First-principles data

Q: What does r2SCAN+rVV10 give for P incorporated on the O sublattice (1-fold site) in Zn4SnSiO8 (F-43m) (site fraction 1/32) (remark: doubtful: it includes the strain energy of another functional's geometry)?
A: The energy of substitution is 5.95 eV.

Q: What does GGA-PBEsol give for Si incorporated on the Ir sublattice in Zr2Ir (I4/mcm) (site fraction 1/8)?
A: The energy of substitution is -0.10 eV.